First-principles data

Ba₄BiI₅ (barium bismuth iodide) (space group Immm), neutral I vacancy (6-fold site), 30 atoms per supercell by mTASK -> net spin magnetic moment per cell 1.006 Bohr magnetons, highest spin moment of any atom 0.031 Bohr magnetons
Al₂Ga₆As₇Sb (space group Pmm2), neutral As vacancy (site 2 of 4), 32 atoms per supercell by DD-PBE0 -> theoretical widest DOS gap near the Fermi level EF 0.405 eV, theoretical energy gap between occupied and unoccupied states 0.000 eV
Ca-Mg-Zn-Bi compound Ca₂MgZnBi₄ (space group C2), Ga on the Zn site, substitution level 1/4 by DFT-HSE06 -> mean density of states in a window of roughly ±0.4 eV centred on EF 0.185 states/eV per atom
W-Mo-Cu-Al compound WMoCuAl₅ (space group P4/mmm), neutral W-on-Mo antisite defect, 32-atom cell, μi = μi(pure element) by MACE-MPA-0 (machine-learned potential) -> defect formation energy 0.48 eV
Ca₂ZrO₄ (calcium zirconium oxide) (space group Pbam), (010) surface plane, 9.8 Å thick film by DFT-r2SCAN -> conduction band minimum below the vacuum level 1.21 eV
MgPd2Sb (space group Fm-3m), (110) surface, 6.8 Å film by r2SCAN+SOC -> electron work function 4.45 eV
CoPt2 (space group I4/mmm) by HISS -> theoretical energy gap 0.00 eV
ScIn₄N₅ (scandium indium nitride) (space group Cm) by PET-OMAD-S (machine-learned potential) -> K0 133 GPa
CuBiO₂ (copper bismuth oxide) (space group P1̄) by GAM -> theoretical widest DOS gap near the Fermi level EF 1.121 eV, theoretical energy gap between occupied and unoccupied states 1.121 eV
Zr-Au-Cu compound ZrAuCu₄ (space group F4̄3m) by DFT-r2SCAN -> cell length a 6.923 Å, crystallographic density Dx 10.86 g/cm³, avg. NN distance rNN 2.584 Å, Cu–neighbour distance averaged over the 6 closest atoms 2.448 Å
Ca₅S₄Se (space group C2/m), (100) surface plane, 11.6 Å thick film by DFT-PBEsol -> ionisation energy 3.73 eV
Fe3Co (space group C2/m), Ni substituting for Fe (site 2 of 3), 1 in 24 by DFT-r2SCAN -> substitution energy E_sub 0.37 eV
Co2Pd2Ni3 (space group R3m), (11-20) surface, 6.4 Å film by DFT-r2SCAN -> electron work function 4.43 eV
PtFeO₂ (platinum iron oxide) (space group R3̄m) by DFT-HSE06 -> magnetic moment 1.25 μ_B/atom
SrPb₄Se₅ (strontium lead selenide) (space group Immm), (010) surface plane, 9.2 Å thick film by HSEsol -> theoretical energy gap 1.57 eV
Pd-In compound Pd₈In (space group I4/mmm), (110) surface plane, 5.9 Å thick film by DFT-HSE06 -> electron work function 4.99 eV